Simulation summary

We ran r2SCAN on an O atom (neighbours Ga at 1.88 Å (which has 4 O), Ga at 1.88 Å (4 O), Ga at 2.03 Å (5 O); 3.34 Å from the defect) at an O vacancy (charge 0; the missing O was bonded to 2 Ga and 2 Zn; nearest metals Zn at 2.1 Å, Ga at 2.2 Å, Ga at 2.2 Å, Zn at 2.3 Å and Ga at 3.5 Å) in a-Ga-Zn-O (cation ratio Ga:Zn = 2:1) (remark: not checked against measurements; a learned potential made the glass; with the core hole its sign may differ) and found that its O 1s BE shift (initial state only) vs. mean O BE of the defect-free film is 0.13 eV and its initial-state O 1s core-level binding energy shift relative to the same atom in the defect-free structure is -0.95 eV. When an O atom (bonded to 1 In, 2 Ga and 1 Zn; to 1 In, 1 Ga and 2 Zn without the defect; 2.77 Å from the defect) at interstitial H (charge -1; as a hydroxyl; nearest metals Zn at 2.3 Å, Zn at 2.4 Å, In at 2.6 Å, Ga at 2.6 Å and Ga at 2.7 Å) in amorphous phase of In-Ga-Zn-O with 2:3:1 cation stoichiometry is calculated with r2SCAN (remark: not checked against measurements; a learned potential made the glass; metals trap two of the electrons, and in HSE06 such forms are almost never as stable as charge +1; includes a lasting rearrangement of the glass; without the cell's charged background, about 0.2 eV higher per unit of positive charge; with the core hole its sign may differ), the O 1s BE shift (initial state only) vs. mean O BE of the defect-free film is 0.00 eV and the initial-state O 1s core-level binding energy shift relative to the same atom in the defect-free structure is -0.19 eV. When an O atom (bonded to 2 Ga and 1 Zn; 3.08 Å from the defect) at an O vacancy (charge +2; the missing O was bonded to 1 Ga and 2 Zn; nearest metals Ga at 2.3 Å, Zn at 2.4 Å, Zn at 2.9 Å, Ga at 2.9 Å and Ga at 3.1 Å) in amorphous Ga-Zn oxide (Ga:Zn = 1:1) is calculated with r2SCAN (remark: not checked against measurements; a learned potential made the glass; without the cell's charged background, about 0.2 eV higher per unit of positive charge; with the core hole its sign may differ), the O 1s BE shift (initial state only) vs. mean O BE of the defect-free film is 0.23 eV and the initial-state O 1s core-level binding energy shift relative to the same atom in the defect-free structure is 0.42 eV. We ran r2SCAN on an O atom (bonded to 1 In, 1 Ga and 2 Zn; 3.85 Å from the defect) at an O vacancy holding two H (charge +2; as one H on metal and a hydroxyl; the missing O was bonded to 3 Ga; nearest metals Ga at 1.5 Å, Zn at 2.9 Å, Ga at 3.0 Å, Ga at 3.0 Å and Ga at 3.0 Å) in amorphous phase of In-Ga-Zn-O with 1:4:1 cation stoichiometry (remark: not checked against measurements; a learned potential made the glass; includes a lasting rearrangement of the glass; without the cell's charged background, about 0.2 eV higher per unit of positive charge; with the core hole its sign may differ) and found that its O 1s BE shift (initial state only) vs. mean O BE of the defect-free film is 0.07 eV and its initial-state O 1s core-level binding energy shift relative to the same atom in the defect-free structure is -0.05 eV. We ran r2SCAN on an O atom (bonded to 2 In and 2 Zn; 3.10 Å from the defect) at an O vacancy with one H 2.8 Å away (charge -1; as H on metal; the missing O was bonded to 2 In and 1 Zn; the metals nearest to the vacant site are In at 1.8 Å, Zn at 1.9 Å, In at 2.5 Å, Zn at 2.7 Å and In at 3.6 Å) in a-In-Zn-O (cation ratio In:Zn = 5:1) (remark: not checked against measurements; a learned potential made the glass; it may ionize in a larger cell; metals trap two of the electrons, and in HSE06 such forms are almost never as stable as charge +1; without the cell's charged background, about 0.2 eV higher per unit of positive charge; with the core hole its sign may differ) and found that its O 1s BE shift (initial state only) vs. mean O BE of the defect-free film is -0.04 eV and its initial-state O 1s core-level binding energy shift relative to the same atom in the defect-free structure is 0.23 eV. When an O atom (bonded to 3 Ga; to 4 Ga without the defect; 2.36 Å from the defect) at interstitial H (charge -1; as a hydroxyl; nearest metals Ga at 2.3 Å, Ga at 2.3 Å, Ga at 2.4 Å, Ga at 2.5 Å and Ga at 2.9 Å) in amorphous Ga2O3 (a-Ga2O3) is calculated with r2SCAN (remark: not checked against measurements; a learned potential made the glass; metals trap two of the electrons; includes a lasting rearrangement of the glass; without the cell's charged background, about 0.2 eV higher per unit of positive charge; with the core hole its sign may differ), the O 1s BE shift (initial state only) vs. mean O BE of the defect-free film is -0.02 eV and the initial-state O 1s core-level binding energy shift relative to the same atom in the defect-free structure is -0.20 eV. When an O atom (bonded to 2 In and 2 Zn; 2.76 Å from the defect) at interstitial H (charge -1; as a hydroxyl; nearest metals Zn at 2.2 Å, Zn at 2.4 Å, In at 2.5 Å, Zn at 2.7 Å and In at 2.7 Å) in amorphous phase of In-Ga-Zn-O with 5:1:6 cation stoichiometry is calculated with r2SCAN (remark: not checked against measurements; a learned potential made the glass; it may ionize in a larger cell; metals trap two of the electrons, and in HSE06 such forms are almost never as stable as charge +1; without the cell's charged background, about 0.2 eV higher per unit of positive charge; with the core hole its sign may differ), the O 1s BE shift (initial state only) vs. mean O BE of the defect-free film is -0.22 eV and the initial-state O 1s core-level binding energy shift relative to the same atom in the defect-free structure is 0.20 eV. When an O atom (bonded to 2 In and 2 Zn; 2.29 Å from the defect) at an O vacancy holding one H (charge +1; as H on metal; the missing O was bonded to 5 Zn; nearest metals Zn at 1.9 Å, Zn at 2.0 Å, Zn at 2.1 Å, Zn at 2.4 Å and Zn at 2.5 Å) in amorphous In-Zn oxide (In:Zn = 1:2) is calculated with r2SCAN (remark: not checked against measurements; a learned potential made the glass; without the cell's charged background, about 0.2 eV higher per unit of positive charge; with the core hole its sign may differ), the O 1s BE shift (initial state only) vs. mean O BE of the defect-free film is 0.22 eV and the initial-state O 1s core-level binding energy shift relative to the same atom in the defect-free structure is 0.34 eV.